DFT results

crystal  case  theory  remark  result
unpassivated germanium (100) in the p(2×2) tilted-dimer structure  C atom (bonded to H, 2 C and Mg; C-C 1.37 to 1.45 Å, C-Mg 2.52 Å; one of 2 alike) of intact adsorbed MgCp2, coverage 0.78 × 10¹⁴ cm⁻²  PBEsol ΔSCF on r2SCAN+rVV10 geometries  its lab check passed, but had no case like this; partly dissociated, with a bond stretched by over 18%; less sure, as electrons probably drifted into a level that the hole pulls down  C 1s binding energy (referenced to the vacuum level of the adsorbate-free surface, calibrated to one measured line) 289.18 eV
clean Al(111) surface  C atom (in C6O5W; bonded to W, and to 3 Al of the surface) of reacted W(CO)6 (split into C6O5W (on Al) and O (on Al)), coverage 0.91 × 10¹⁴ cm⁻²  RPBE ΔSCF on r2SCAN+rVV10 geometries  its lab check passed, but had no case like this; other products may be lower  BE(C 1s) relative to the Fermi edge with single-line experimental calibration 281.66 eV
clean Cu(111) surface  C atom (bonded to 2 H, C and Ru) of intact adsorbed RuCpEt(CO)2, coverage 1.14 × 10¹⁴ cm⁻²  PBEsol ΔSCF on r2SCAN+rVV10 geometries  its lab check passed, but had no case like this  BE(C 1s) relative to the Fermi edge with single-line experimental calibration 284.20 eV
bare rutile TiO2(110)  C atom (in C6H18HfN3; bonded to 3 H and N; one of 6 alike) of reacted Hf(NMe2)4 (split into C6H18HfN3 (on O and Ti) and C2H6N (on Ti)), coverage 0.87 per nm²  r2SCAN ΔSCF on r2SCAN+rVV10 geometries  its lab check passed, but had no case like this; other products may be lower  C 1s binding energy (referenced to the vacuum level of the adsorbate-free surface, calibrated to one measured line) 291.05 eV
β-Si₃N₄(0001) surface with 6.0 NH₂ and 6.0 NH groups per nm²  C atom (in a molecule with no bond to the surface; bonded to H and 2 C) of intact adsorbed 2,2,6,6-tetramethyl-3,5-heptanedione (enol), coverage 0.67 × 10¹⁴ cm⁻²  r2SCAN ΔSCF on r2SCAN+rVV10 geometries  its lab check passed, but had no case like this  C 1s binding energy (referenced to the vacuum level of the adsorbate-free surface, calibrated to one measured line) 289.07 eV
bare GaAs(110)  C atom (bonded to 2 H, C and Al, and to Ga of the surface) of intact adsorbed AlEt3, coverage 0.74 per nm²  HSE06 ΔSCF on r2SCAN+rVV10 geometries  its lab check passed, but had no case like this; partly dissociated, with a bond stretched by over 18%  C 1s binding energy (referenced to the vacuum level of the adsorbate-free surface, calibrated to one measured line) 289.08 eV
HfO₂(001) (monoclinic, clean surface)  C atom (bonded to 3 C, and to Hf of the surface) of intact adsorbed Ru(EtCp)2, coverage 0.95 × 10¹⁴ cm⁻²  PBEsol ΔSCF on r2SCAN+rVV10 geometries  its lab check passed, but had no case like this; the surface is metastable, as it has a lower form; partly dissociated, with a bond stretched by over 18%; a bond of the surface opens; less sure, as electrons probably drifted into a level that the hole pulls down  C 1s binding energy (referenced to the vacuum level of the adsorbate-free surface, calibrated to one measured line) 289.95 eV
clean Rh(111) surface  C atom (in CH3; bonded to 3 H, and to 3 Rh of the surface; one of 2 alike) of the adsorbed product of the step AlMe2* → AlMe* + Me* (earlier: AlMe3 monomer dissociates at its bond to Me), coverage 1.01 × 10¹⁴ cm⁻²  PBEsol ΔSCF on r2SCAN+rVV10 geometries  its lab check passed, but had no case like this; the product may have lower forms  BE(C 1s) relative to the Fermi edge with single-line experimental calibration 284.17 eV
clean Mo(110) surface  C atom (bonded to H, 2 C and Ni, and to Mo of the surface; one of 2 alike) of intact adsorbed NiCp2, coverage 0.89 × 10¹⁴ cm⁻²  r2SCAN ΔSCF on r2SCAN+rVV10 geometries  its lab check passed, but had no case like this; partly dissociated, with a bond stretched by over 18%; at best metastable, as a reacted form is lower  BE(C 1s) relative to the Fermi edge with single-line experimental calibration 284.11 eV
bare NiSi (010) substrate (Pnma axes, b < a, c)  C atom (bonded to 3 H and C; one of 2 alike) of intact adsorbed AlMe2(OiPr), coverage 0.44 × 10¹⁴ cm⁻²  RPBE ΔSCF on r2SCAN+rVV10 geometries  its lab check passed, but had no case like this; the thin slab distorts; the surface is metastable, as it has a lower form; at best metastable, as a reacted form is lower  BE(C 1s) relative to the Fermi edge with single-line experimental calibration 285.09 eV
hydroxylated α-Al2O3(0001), with 15.3 bridging OH per nm²  C atom (in C4H10AlO4; bonded to 3 H and C; one of 2 alike) of the adsorbed product of the step O-AlMe(OiPr)* + O3 → O-AlMe(OCMe2-OOOH)* (earlier: AlMe2(OiPr) monomer binds at O-H and loses Me as CH4), coverage 0.73 per nm²  HSE06 ΔSCF on r2SCAN+rVV10 geometries  its lab check passed, but had no case like this; the product may have lower forms  C 1s binding energy (referenced to the vacuum level of the adsorbate-free surface, calibrated to one measured line) 289.03 eV
clean W(110) surface  C atom (in C2H6N; bonded to 3 H and N; one of 4 alike) of the adsorbed product of the step Ti(NMe2)3* → Ti(NMe2)2* + NMe2* (earlier: Ti(NMe2)4 dissociates at its bond to NMe2), coverage 0.88 × 10¹⁴ cm⁻²  RPBE ΔSCF on r2SCAN+rVV10 geometries  its lab check passed, but had no case like this; the product may have lower forms  BE(C 1s) relative to the Fermi edge with single-line experimental calibration 285.36 eV
bare (100) face of diamond, reconstructed 2×1 with symmetric dimers  surface C atom (bonded to 3 C, and to Hf of the adsorbate; 0.2 Å above the adsorbate-free surface's top heavy atom) beside intact adsorbed HfCl4, coverage 0.99 × 10¹⁴ cm⁻²  HSE06 ΔSCF on r2SCAN+rVV10 geometries  its lab check passed, but had no case like this; a lower magnetic state wasn't used  C 1s binding energy (referenced to the vacuum level of the adsorbate-free surface, calibrated to one measured line) 289.60 eV; XPS chemical shift of C 1s from the substrate component -1.40 eV
α-cristobalite SiO2(101) with 2.4 OSiMe3 and 2.4 OH per nm²  C atom (in a molecule with no bond to the surface; bonded to H, 2 C and Hf; one of 8 alike) of intact adsorbed Hf(MeCp)2Me(OMe), coverage 0.61 per nm²  HSE06 ΔSCF on r2SCAN+rVV10 geometries  its lab check passed, but had no case like this; one of several forms of this termination  C 1s binding energy (referenced to the vacuum level of the adsorbate-free surface, calibrated to one measured line) 289.08 eV
bare rutile SnO2(110)  C atom (in C5H7O2; bonded to O and 2 C; one of 2 alike) of reacted acetylacetone (enol) (split into C5H7O2 (on Sn) and H (on O)), coverage 0.78 per nm²  HSE06 ΔSCF on r2SCAN+rVV10 geometries  its lab check passed, but had no case like this; other products may be lower; less sure, as electrons probably drifted into a level that the hole pulls down  C 1s binding energy (referenced to the vacuum level of the adsorbate-free surface, calibrated to one measured line) 293.19 eV
bare Cu₂O (111) substrate  C atom (bonded to H, 2 C and Ru, and to Cu of the surface; one of 2 alike) of intact adsorbed Ru(EtCp)2, coverage 0.81 × 10¹⁴ cm⁻²  r2SCAN ΔSCF on r2SCAN+rVV10 geometries  its lab check passed, but had no case like this; another termination may be more stable; the surface is metastable, as it has a lower form  C 1s binding energy (referenced to the vacuum level of the adsorbate-free surface, calibrated to one measured line) 290.16 eV